First-principles data

monoclinic LuNbS₂O₂ [C2] by r²SCAN+D3(BJ) (remark: doubtful) -> electron effective mass 1.00 m0
tetragonal GaAlPSb [P-4m2], P = 3 GPa by PET-MAD-S 1.6+D3(BJ) (machine-learned potential) -> orientation-averaged phonon thermal conductivity at 300 K 23.15 W/mK, lattice contribution to the thermal conductivity normal to the c axis at 300 K 26.14 W/mK, κ_L along the c axis at 300 K 17.17 W/mK, isotopically pure lattice thermal conductivity κ_pure at 300 K, averaged over x, y and z 23.73 W/mK
SnPtS2SeTe [P1] by rVV10 -> calculated band gap E_g 0.0 eV
orthorhombic Ag₂SbOF₅ [Imm2] by r²SCAN+D3(BJ) -> average high-frequency dielectric constant 2.376, orientationally averaged refractive index in the long-wavelength limit 1.542
trigonal NbPt₂S₃Se₃ [P3m1] by r²SCAN+D3(BJ) -> mass density 7.385 g/cm³, average nearest-neighbour interatomic distance 2.475 Å, unit-cell edge length a 3.558 Å, unit-cell edge length c 16.74 Å, ⟨d⟩ from the Nb site to its 6 NNs 2.611 Å
KRb2TlCl6 [R-3] by PBEsol (remark: without LO-TO splitting) -> highest phonon wavenumber at q = 0 (without LO–TO splitting) 251 1/cm
monoclinic La₃BiSe₃ [C2/m] by PBEsol -> harmonic average of the effective mass of holes over crystal directions 0.369 m0
tetragonal Fe₅NiGa₂ [I4/mmm], -1% isotropic strain within the (100) plane by CHGNet 0.3.0 (machine-learned potential) -> lowest zone-center optical phonon frequency (negative if imaginary) -72.32 1/cm
La2Al3Si [Pmm2] by r²SCAN -> unit-cell edge length a 4.351 Å, cell parameter along the b axis 4.462 Å, unit-cell edge length c 7.534 Å, mass density 4.392 g/cm³, average nearest-neighbour interatomic distance 2.764 Å
tetragonal SrTiSb [I4/mmm], at the lattice parameters of SrScSb by LDA -> electronic density of states near the Fermi level (within about 0.2 eV) 1.347 states/eV per atom, DOS spin polarization near E_F -5.01 %, largest single-site spin moment (m_max) 0.459 μ_B
monoclinic ZnHg₃SSeTe₂ [Cm] by PBEsol -> ΔE_f -0.2 eV/atom
trigonal LiTlZrF₆ [P312], -1.5% isotropic strain within the (0001) plane by PBEsol0 -> calculated smallest direct gap 7.585 eV